Simulation summary

compound & space group & system & method & remark & surface energy [J/m²] \\
\hline
Cs$_2$TeI$_4$(101) surface & I4/mmm & 19.3 Å thin film & WC & doubtful: it includes the strain energy of another functional's geometry & 0.07 \\
Sc$_2$SiSe(001) surface & Cmcm & 5.6 Å thin film & DFT-LDA & doubtful: it includes the strain energy of another functional's geometry & 1.50 \\
ZnCuAuHf(110) surface & F$\bar{4}$3m & 8.9 Å thin film & DFT-LDA & doubtful: it includes the strain energy of another functional's geometry & 2.24 \\
Sn$_3$Mg$_6$Ba$_2$(10$\bar{1}$0) surface & P$\bar{6}$2m & 22.7 Å thin film & DFT (PBEsol) & - & 0.59 \\
CaAs$_2$(001) surface & Pnma & 5.2 Å thin film & r2SCAN meta-GGA & - & 0.72 \\
B11 TiAg & P4/nmm & (101) surface, 13.5 Å film & HISS & doubtful: it includes the strain energy of another functional's geometry & 1.93 \\
AlNi$_4$Fe(100) surface & C2/m & 11.4 Å thin film & HSE06 hybrid DFT & doubtful: it includes the strain energy of another functional's geometry & 1.89 \\
LaPdAg2In4 & R-3m & (10-10) surface, 4.0 Å film & r2SCAN meta-GGA & - & 0.94 \\
FeRuZrSc(110) surface & F$\bar{4}$3m & 11.1 Å thin film & DFT (PBEsol) & - & 2.24 \\
In2Te & Cmcm & (100) surface, 4.3 Å film & HSE06 hybrid DFT & doubtful: it includes the strain energy of another functional's geometry & 0.28 \\
Ti$_5$CN$_4$(110) surface & I4/mmm & 8.4 Å thin film & HSE12s & doubtful: it includes the strain energy of another functional's geometry & 1.56 \\
Sn$_2$Co$_4$YGe$_4$(001) surface & I$\bar{4}$2m & 4.2 Å thin film & r2SCAN meta-GGA & - & 1.50 \\
Sc4FeTe & C2/c & (010) surface, 12.1 Å film & DFT (PBEsol) & - & 0.79 \\
MnCo3Al4 & P4/mmm & (110) surface, 8.0 Å film & DFT (PBEsol) & - & 2.35 \\
Pt$_5$B$_2$(001) surface & C2/c & 11.4 Å thin film & r2SCAN meta-GGA & - & 1.71 \\
Ni$_7$Fe$_5$(100) surface & C2/m & 15.8 Å thin film & EAM (force field) & - & 1.73 \\
dititanium carbide(100) surface & Pnma & 5.0 Å thin film & r2SCAN+D3(BJ)-ATM & - & 2.93 \\
Al$_2$Th$_2$C$_3$(010) surface & Pnnm & 11.5 Å thin film & r2SCAN meta-GGA & - & 2.11 \\
FeTi$_5$N$_6$(010) surface & C2/m & 4.5 Å thin film & HSE06 hybrid DFT & not the ground state; doubtful: it includes the strain energy of another functional's geometry & 3.33 \\
ZrAsS(100) surface & Immm & 7.2 Å thin film & DFT (PBEsol) & - & 1.37 \\
AgHfGe$_2$(100) surface & P4/nmm & 9.6 Å thin film & rev-vdW-DF2 & doubtful: it includes the strain energy of another functional's geometry & 1.69 \\
Ni$_4$Sc$_3$Y(10$\bar{1}$0) surface & R$\bar{3}$m & 5.1 Å thin film & GAM & doubtful: it includes the strain energy of another functional's geometry & 1.68 \\
RbMgSb & P4/nmm & (100) surface, 12.1 Å film & DFT-LDA & - & 0.52 \\
Al$_5$Pd$_2$Zr(100) surface & I4/mmm & 8.2 Å thin film & DFT (PBEsol) & - & 1.76 \\